First-principles data

With PBEsol, we obtain for the band of the Mo-N stretch of N bonded to two C and Mo (mixed with the skeletal bend at Mo bonded to four N; the higher in wavenumber of 2 such; one mode per cell) at the reacting site after the step N-H* + Mo(NtBu)2(NMe2)2 → N-Mo(NtBu)2(NMe2)* + HNMe2 on β-Si3N4(0001) with 6.0 NH2 and 6.0 NH per nm² (1.5 nm² cell) (remark: the product may have lower forms) a mean internuclear distance r of the bonds taking part in the stretch of 1.961 Å.
Calculations on the band of the Si-O stretch of OH bonded to Hf and Si (one mode per cell) at the reacting site after the step Hf-O-H* + TiCl4 → Hf-O-TiCl3* + HCl (earlier: HfCl4 binds at O-H and loses Cl as HCl, then H2O replaces the grafted group's Cl with OH, releasing HCl (three times)) on α-cristobalite SiO2(101) with 4.9 single silanols per nm² (1.6 nm² cell) with rev-vdW-DF2 (remark: the product may have lower forms) yield a mean internuclear distance r of the bonds taking part in the stretch of 1.702 Å.